DFT results

Task: estimate the rSCAN result for Ti3TaAl2N2 in P3m1.
Answer: electronic DOS in a window of about ±0.4 eV centered on the Fermi energy 0.406 states/eV per atom

Task: estimate the GGA-PBEsol result for the neutral C_i defect in Mo12PtSi3 in Pmmm (simulation box of 32 atoms).
Answer: electronic DOS in a window of about ±0.4 eV centered on the Fermi energy 0.511 states/eV per atom

Q: What does vdW-DF-C09 give for the (100) surface of CaHfIr in P4/nmm (6.7 Å film) (remark: doubtful: it includes the strain energy of another functional's geometry)?
A: The γ_surf is 1.7 J/m^2.

Task: estimate the vdW-DF-cx result for Hf6O in R-3.
Answer: electronic DOS in a window of about ±0.4 eV centered on the Fermi energy 0.588 states/eV per atom

Q: What does GGA-PBEsol give for the Br_Se defect in ordered CdS0.5Se0.5 in P-4m2 (1 of 8 replaced)?
A: The ΔE_sub is 0.4 eV.

Q: What does r²SCAN+SOC give for Sc8C3O in R-3m?
A: The electronic DOS in a window of about ±0.4 eV centered on the Fermi energy is 0.592 states/eV per atom.

Q: What does r²SCAN give for the (100) surface of RbICl in P-1 (18.3 Å film)?
A: The γ_surf is 0.2 J/m^2.

Task: estimate the HSE result for Ru4NiAl5 in C2/m.
Answer: cell volume per atom 13 Å³ per atom